CdBeSSe (R3m) by HSE → theoretical smallest direct gap 2.093 eV, hole mass (harmonic mean over directions) 0.411 m_e
InKC2O6 (R-3), -0.8% (0001) biaxial strain by evGW0@r²SCAN → theoretical smallest direct gap 7.709 eV